According to r2SCAN+U, YMnW₂O₈ [Pc, no. 7] has a shear modulus of elasticity of 48 GPa and an E of 129 GPa.

At the r2SCAN+rVV10 level, Bi₈S₃ [R3̄m, no. 166] shows a computed bandgap of 0.00 eV.

At the DD-RSH-CAM with spin-orbit coupling level, Hf₂TiO₆ [Pbcn, no. 60] shows a computed difference between the lowest direct and fundamental band gaps (E_dir − Eg) in DD-RSH-CAM of 0.03 eV.

According to DD-r2SCANH, MgBeSi2N4 [I-4] has an offset of the lowest direct gap above the band gap computed with DD-r²SCANH of 0.23 eV.

At the r²SCAN level, the (123) surface plane of Sc₅Ni₄Si₆ [Immm, no. 71] (spin-paired calculation) shows a surface formation energy of 1.73 J m⁻².

At the r²SCAN level, Na₂UW₂O₁₀ [P1̄, no. 2] shows a D_calc of 6.60 g/cm^3, an energy relative to the most stable decomposition products of -16 meV/atom and an energy of cohesion of 6.08 eV per atom.

At the the study of a defect in DD-RSH-CAM (with r2SCAN's lattice and size correction) level, an oxygen vacancy in B-Ta₂O₅ shows a DD-RSH-CAM donor ionisation energy E_CBM − ED of the anion vacancy of 0.55 eV.

At the r2SCANh level, CuIn₃Sb₂Te₂ [P4̄m2, no. 115] shows an atomic volume of 32.5 Å^3/atom.

At the r2SCAN+rVV10 level, the (101̄) surface plane of CsAgZrTe₃ [P2₁/m, no. 11] shows a VBM depth below vacuum of 1.86 eV.

At the r²SCAN level, Sr6Ru3O14 [P3] shows a formation energy per atom of -2.17 eV per atom.

At the HSE06 level, NH4PbI3 [Pnma] shows a computed smallest direct gap of 3.18 eV.

According to a hydrogen-like model (on r2SCAN+rVV10's band mass), interstitial fluorine in 3R-MoSe₂ (remark: a hydrogen-like estimate) has an acceptor ionization energy ΔEA from the valence band edge of 0.08 eV and a depth of the defect's deepest level from the nearer band edge of 0.08 eV.

At the the study of adsorption in HSE06+D4 (starting from r2SCAN+rVV10's structures) level, the (010) surface plane of Ag₂CdGeTe₃Se [Cm, no. 8] shows a ΔE_ads(CO) at the HSE06-D4 level of -0.43 eV.

At the r2SCAN+U level, Li₂Ni₃MnO₆ [C2, no. 5] shows a formation energy per atom of -1.70 eV per atom.

At the r²SCAN level, interstitial N in GdYO2 [P63/mmc] shows a binding energy of a single interstitial N atom of 2.29 eV, a ΔV_rel(N_i) of 3.0 Å^3 and a change in total magnetization of the cell upon insertion of one N atom of 0.52 Bohr magnetons.

At the r2SCAN+rVV10 level, Ag₂SnTeS₂ [Imm2, no. 44] shows a computed bandgap of 0.34 eV.

According to r2SCANh, Sr₂₄Sb₈(BTeO₂)(BO₃)₇ [Amm2, no. 38] has an atomic volume of 21.9 Å^3/atom.

According to r²SCAN, the (110) surface of LaPt5Ge2 [Immm] has a workfunction of 3.83 eV.

According to r2SCAN+rVV10, cubic double perovskite Ba₂ScTaO₆ has a CB to CB+1 separation ΔE at the CBM k-point of 0.00 eV, a minimum splitting between the top two valence bands near the VBM of 0.00 eV, a smallest principal effective mass of holes of 2.07 mₑ, an effective hole mass mh* along the direction of largest mass of 2.07 mₑ, an abs(Ev↑ − Ev↓) of 0.00 eV and a splitting between the top two valence bands at the VBM of 0.00 eV.

At the rev-vdW-DF2 level, 1T-ZrTe2 [P-3m1] shows an atomic volume of 29.8 Å^3/atom.

According to r2SCAN+rVV10, Sc₇Si₂Te₂ [Imm2, no. 44] has a D_calc of 4.30 g/cm^3, an energy relative to the most stable decomposition products of 36 meV/atom, an energy of cohesion of 4.90 eV per atom and a D(EF) of 0.62 per eV per atom.

At the r2SCAN+rVV10 level, Tl₂BaSe₂ [R3̄m, no. 166] shows a formation energy per atom of -1.21 eV per atom.

At the r²SCAN level, the (213̄2) surface plane of LaPt₃Ga₂ [P6/mmm, no. 191] shows a surface formation energy of 1.25 J m⁻².

According to r²SCAN, Sr₃Cu₃Zn [Cmcm, no. 63] has an atomic volume of 24.9 Å^3/atom.